Computed values

formula & symmetry & case & method & remark & total spin magnetic moment of the cell [μB] & max. atomic spin moment m$_{s}$ [μB] \\
\hline
BaPbTi2O6 & I4mm & neutral Ti interstitial, 30-atom cell & PBEsol & doubtful: the moment doesn't fit the electron count, so bands are partly filled on this k-mesh & 1.085 & 0.390 \\
InGaS$_{3}$ & R3c, #161 & point defect V$_\text{Ga}^{0}$, calculated in a cell of 40 atoms & PBEsol & doubtful & 0.351 & 0.045 \\
CrZrO$_{3}$ & Pnma, #62 & point defect N$_\text{O}$ (2-fold site), 8.33% N doping & r2SCAN & not the ground state & 15 & 3.637 \\
Mg4AsBr3Cl2 & P31m, #157 & tellurium incorporated on the bromine sublattice (Te_Br), 1 in every 9 substituted & PBEsol & - & 0.997 & 0.280 \\
GeSi$_{2}$N$_{4}$ & P2$_{1}$/m, #11 & point defect Sb$_\text{Si}$ (site 1 of 2), 25% Sb doping & PBEsol & doubtful: the moment doesn't fit the electron count, so bands are partly filled on this k-mesh & 0.858 & 0.136 \\
Mo2SeTe3 & P3m1 & Br substituting for Se, 1 in 4 & LDA & doubtful & 0.001 & 0.000 \\
In$_{2}$GaN$_{3}$ & Imm2, #44 & point defect V$_\text{Ga}^{0}$, calculated in a cell of 30 atoms & PBEsol & - & 3 & 0.434 \\
quartz (silicon dioxide) & P3$_{1}$21, #152 & point defect B$_\text{Si}$, 11.1% B doping & PBE & - & 0.999 & 0.219 \\
Mo3WS4Se4 & R3m & Br substituting for Se (next to 3 Mo), 1 in 8 & r2SCAN+D3(BJ) & - & 1 & 0.288 \\
wurtzite cadmium sulphide & - & point defect Mn$_\text{Cd}$, 25% Mn doping & r2SCAN & - & 5 & 4.224 \\
ScAlN$_{2}$ & P3m1, #156 & point defect Se$_\text{N}$ (site 2 of 6), on 1 of 18 sublattice sites & PBEsol & - & 1 & 0.118 \\
Ga$_{2}$ScN$_{3}$ & P6$_{3}$mc, #186 & point defect F$_\text{i}^{0}$, calculated in a cell of 48 atoms & PBEsol & doubtful & 0.013 & 0.001 \\
SrCa$_{4}$S$_{5}$ & R$\bar{3}$m, #166 & point defect As$_\text{S}$ (site 2 of 3), on 1 of 15 sublattice sites & PBEsol & - & 1 & 0.232 \\
half-Heusler ScNiSb & F-43m & Ag substituting for Ni, 12.5% Ag & PBEsol & doubtful & 0.220 & 0.014 \\
In$_{3}$Ga$_{3}$As$_{5}$Sb & P3m1, #156 & point defect V$_\text{As}^{0}$ (site 2 of 5), calculated in a cell of 48 atoms & PBEsol & doubtful: the moment doesn't fit the electron count, so bands are partly filled on this k-mesh & 0.556 & 0.056 \\
zinc-blende SiGe & F$\bar{4}$3m, #216 & point defect V$_\text{Ge}^{0}$, calculated in a cell of 32 atoms & HSE06 & doubtful & 0.500 & 0.040 \\